the reaction RuCl4* + Zn* → RuCl3* + ZnCl* on the Ru(0001) surface was studied in optB88-vdW//rev-vdW-DF2 (remark: this method puts whole depositions too far uphill), where its ΔE_rxn (species adsorbed separately) equals 0.51 eV. Within r2SCAN+rVV10//rev-vdW-DF2, the reaction CH2CH(CH2)O* + O* → CH2CH(CH)O* + OH* on the Mo(111) surface (remark: not checked against measurements) is found to have a ΔE_rxn (species adsorbed separately) of 0.32 eV. Within RPBE//rev-vdW-DF2, the elementary step HCO* → CH* + O* on C-covered Rh(111) with 4.0 preadsorbed C atoms per nm² (surface cell area 1.01 nm²) (remark: not checked against measurements) is found to have a ΔE_rxn (species adsorbed separately) of 0.07 eV. Within ωB97M-V//r2SCAN+rVV10, the reaction PH3 → PH2* + H* (opening one of the surface's Si-O bonds) on dried a-SiO2 substrate with strained Si exposed at the surface and free OH at 1.4 groups/nm² (1.45 nm² supercell) (remark: not checked against measurements; one patch of a glass that a learned potential made; the slab has a lower form) is found to have a reaction energy to the adsorbed products relative to the separated reactants (annealed surface) of -0.77 eV. Within RPBE//rev-vdW-DF2, Al(CH3)3Cl_ads + WOCl3_ads → Al(CH3)2Cl_ads + WO(CH3)Cl3_ads over W(110) (remark: this method puts whole depositions too far uphill; a bond is so stretched that an adsorbate may be little more than its pieces) is found to have a ΔE_rxn (species adsorbed separately) of 0.91 eV. The reaction SiH2* → Si* + H2(g) (elimination from an adsorbed fragment; the group's H leaves with one of its own H atoms) bridging neighbouring atoms of two dimers in one row (Si and Si) on otherwise H-covered Si(001)-2×1 (2.36 nm² cell) was studied in rev-vdW-DF2//r2SCAN+rVV10 (remark: not checked against measurements), where its E_rxn to fully separated products equals 1.15 eV, its ΔE(ads. products), pre-desorption reaction energy equals 1.12 eV and its desorption energy of the gas-phase product equals 0.02 eV. Within rev-vdW-DF2, the reaction AlH2(N(CH3)3)* → AlH(N(CH3)3)* + H* on Ni(111) (remark: this method puts whole depositions too far uphill) is found to have a ΔE_rxn (species adsorbed separately) of -0.21 eV.